Calculated properties

[PBEsol] SiGe (Pmma), -1.2% biaxial strain in the (100) plane: lattice constant a = 3.951 Å, lattice constant b = 3.888 Å, lattice constant c = 5.485 Å, density = 3.970 g/cm³, mean distance to the nearest neighbour = 2.375 Å, shortest distance from Ge to its first shell of neighbours = 2.386 Å
[PBEsol] W2ReMoO8, nanosheet: calculated band gap = 0.00 eV
[GW (G0W0 from PBE)] LiBiI4 (C2/m): calculated smallest direct gap = 3.069 eV
[MS2] BaCaTi2O6 (P4mm), +2% uniaxial strain along [110]: calculated smallest direct gap = 2.659 eV
[r2SCAN] ScPb2BiO6 (Pmm2): density = 8.704 g/cm³, mean distance to the nearest neighbour = 2.124 Å, lattice constant a = 4.152 Å, lattice constant b = 8.289 Å, lattice constant c = 4.236 Å, mean distance from the Bi site to its 5 nearest neighbours = 2.075 Å
[PW91] CoCuTe4 (P21/c), biaxially strained by -1.5% in the (001) plane: volume = 22.3 Å³/atom
[PBEsol] GaAl4Sb5 (Imm2), -2.25% biaxial strain in the (010) plane: volume = 28.3 Å³/atom
[PET-OMat-S (machine-learned potential)] ordered Sc0.5Al0.5N (Pmmn): energy of formation = -1.54 eV/atom